Task: estimate the r2SCAN+rVV10 result for Ba2Pd2Sb (No. 15).
Answer: electrons per atom (filled shells, Ba 5p) 6.0, band centre from the Fermi level (filled shells, Ba 5p) -13.69 eV, electrons per atom (filled shells, Pd 4d) 9.6, band centre from the Fermi level (filled shells, Pd 4d) -2.58 eV, electrons per atom (filled shells, Sb 5s) 1.7 and band centre from the Fermi level (filled shells, Sb 5s) -9.30 eV